Formula  Space group  Theory  Result
C28H34N4  P-1  r²SCAN+SOC  spin splitting ΔE_VB 0.00 meV; coefficient α of the SOC-induced valence-band spin splitting 0.00 eV Å; conduction band spin-splitting energy 0.00 meV; CB spin-splitting coefficient α 0.00 eV Å
Y(OH)Se  P21/m  r²SCAN+SOC  spin splitting ΔE_VB 0.00 meV; coefficient α of the SOC-induced valence-band spin splitting 0.00 eV Å; conduction band spin-splitting energy 0.00 meV; CB spin-splitting coefficient α 0.00 eV Å
C10H20N2O2  P-1  r²SCAN+SOC  spin splitting ΔE_VB 0.00 meV; coefficient α of the SOC-induced valence-band spin splitting 0.00 eV Å; conduction band spin-splitting energy 0.00 meV; CB spin-splitting coefficient α 0.00 eV Å
C16H16BrNO  P21  r²SCAN+SOC  spin splitting ΔE_VB 0.00 meV; conduction band spin-splitting energy 0.00 meV
In2HfF6  P-3m1  r²SCAN+SOC  spin splitting ΔE_VB 0.00 meV; coefficient α of the SOC-induced valence-band spin splitting 0.00 eV Å; conduction band spin-splitting energy 0.00 meV; CB spin-splitting coefficient α 0.00 eV Å
strontium hexafluorotitanate  R-3  r²SCAN+SOC  spin splitting ΔE_VB 0.00 meV; coefficient α of the SOC-induced valence-band spin splitting 0.00 eV Å; conduction band spin-splitting energy 0.00 meV; CB spin-splitting coefficient α 0.00 eV Å
Ba2LaAlSe5  Cmc21  r²SCAN+SOC  spin splitting ΔE_VB 0.00 meV; coefficient α of the SOC-induced valence-band spin splitting 0.12 eV Å; conduction band spin-splitting energy 0.00 meV; CB spin-splitting coefficient α 0.05 eV Å
C15H11Br2CuN2O  P-1  r²SCAN+SOC  spin splitting ΔE_VB 0.00 meV; coefficient α of the SOC-induced valence-band spin splitting 0.00 eV Å; conduction band spin-splitting energy 0.00 meV; CB spin-splitting coefficient α 0.00 eV Å